Computed values

orthorhombic VCu₃Se₂S₂ (Cmm2, #35)
functional: MACE-MPA-0+D3(BJ) (machine-learned potential)
mean atomic volume: 20 Å^3/atom

Nb2WMoSi8 (Cmm2), neutral W-on-Si antisite (next to 1 Mo, 4 Nb and 5 Si), 36-atom cell, from the pure elements
functional: MACE-MPA-0 (machine-learned potential)
defect formation enthalpy ΔHf: 3.0 eV

alpha′-InAg₃
functional: SOGGA
remark: doubtful
DOS within ~0.4 eV of EF: 0.307 states/eV per atom

HgZnSe2 (P3m1), neutral Hg interstitial, 48-atom cell, from the pure elements
functional: MACE-MPA-0 (machine-learned potential)
defect formation enthalpy ΔHf: 1.2 eV

monoclinic K₂W₂O₇ (dipotassium ditungstate) (P2₁/c, #14), (010) facet, 20.6 Å thin film
functional: PBEsol
ionization potential (IP): 5.6 eV

monoclinic PbThI₅Br (Cc, #9), substitutional Ta impurity at the Th site (Ta_Th), substituted fraction x = 1/4
functional: rVV10
total spin moment per cell: 1 μ_B
maximum local spin moment: 0.638 μ_B

trigonal CuNi₃Co₂ (P3̄m1, #164), (0001) facet, 18.2 Å thin film
functional: EAM (force field)
surface energy: 1.7 J/m²

hexagonal Al₃CuIn₃Ge₂ (P6̄2m, #189)
functional: r2SCAN
formation energy per atom: 0.1 eV/atom

monoclinic ordered K₁.₅Na₀.₅AuSb (Pm, #6), substitutional Pb impurity at the Au site (Pb_Au), substituted fraction x = 1/8
functional: HSE06
remark: doubtful
energy of substitution: 1.5 eV

rhombohedral CoBaF₆ (R3̄m, #166), (112̄0) facet, 7.3 Å thin film
functional: HSE06
electron affinity: 7.3 eV

cubic Ta₃Sr₄LiO₁₂ (Im3̄m, #229)
functional: DD-r2SCANH
calculated band gap: 5.2 eV

Au (Im-3m), (311) surface, 9.3 Å film
functional: r2SCAN
remark: doubtful
DOS within ~0.2 eV of EF: 0.265 states/eV per atom

K2FeC4O4 (Fddd), Co substituting for Fe, 1 in 4
functional: r2SCAN+rVV10
total spin moment per cell: 1 μ_B
maximum local spin moment: 0.303 μ_B

tetragonal Zn₄YMg₈ (I4/mmm, #139), substitutional Cd impurity at the Mg site (Cd_Mg) (14-fold site), substituted fraction x = 1/32
functional: LDA
DOS within ~0.4 eV of EF: 0.327 states/eV per atom

tetragonal Pt₅Fe₄ (I4/mmm, #139), neutral Pt vacancy (V_Pt) (next to 6 Fe and 6 Pt), supercell of 27 atoms
functional: r2SCAN
DOS within ~0.4 eV of EF: 0.722 states/eV per atom
spin polarization near the Fermi level: -50.33 %
total spin moment per cell: 43.9 μ_B
maximum local spin moment: 3.367 μ_B

tetragonal tungstia (P4/ncc, #130), substitutional Li impurity at the W site (Li_W), substituted fraction x = 1/8
functional: r2SCAN
lattice constant a: 5.519 angstrom
lattice parameter c: 7.374 angstrom
doped-site bond distance d_avg, averaged over the 5 nearest neighbours: 1.914 angstrom
change in cell volume per atom: 3.715 %

FeCo8Ni3 (P-31m), neutral Co-on-Ni antisite (site 2 of 2), 36-atom cell
functional: MS0
DOS within ~0.4 eV of EF: 0.728 states/eV per atom
spin polarization near the Fermi level: -51.13 %
total spin moment per cell: 55.55 μ_B
maximum local spin moment: 2.800 μ_B

trigonal CuPt₂ (P3m1, #156), substitutional Ag impurity at the Pt site (Ag_Pt) (site 1 of 4), substituted fraction x = 1/24
functional: r2SCAN+D3(BJ)-ATM
DOS within ~0.4 eV of EF: 0.741 states/eV per atom

Ti2VMoC4 (R3m), (11-20) surface, 6.0 Å film
functional: r2SCAN
mean distance to the closest neighbouring atom: 1.991 angstrom
slab thickness between the outermost nuclei: 4.596 angstrom
shortest interatomic distance: 1.890 angstrom

B2 VRu (Pm-3m), Fe substituting for V, 12.5% Fe
functional: BEEF-vdW
DOS within ~0.4 eV of EF: 1.438 states/eV per atom
spin polarization near the Fermi level: -7.27 %
total spin moment per cell: 4.229 μ_B
maximum local spin moment: 2.985 μ_B

triclinic VMo₃S₃Te₅ (P1, #1), neutral S interstitial (Sᵢ), supercell of 24 atoms
functional: rMS-RPBEl
remark: doubtful: the cells may differ in a second way, such as a distortion that only some of them made, so their differences needn't come from the stated change
DOS within ~0.4 eV of EF: 0.315 states/eV per atom

orthorhombic PtScMg (Pnma, #62), neutral Pt vacancy (V_Pt), supercell of 24 atoms
functional: r2SCAN
average outward movement of the atoms coordinating the defect site: 0.060 angstrom
maximum host-atom displacement Δr_max: 0.246 angstrom

orthorhombic Sn₂Ni₃Pd₃ (Pmmm, #47), neutral Ni on the Pd site (Ni_Pd) (next to 4 Ni, 4 Pd and 4 Sn), supercell of 32 atoms
functional: r2SCAN
DOS within ~0.4 eV of EF: 0.715 states/eV per atom

hexagonal Co₆ScGe₄Si₂ (P6/mmm, #191), (101̄1) facet, 3.7 Å thin film
functional: HSE06
calculated band gap: 0.0 eV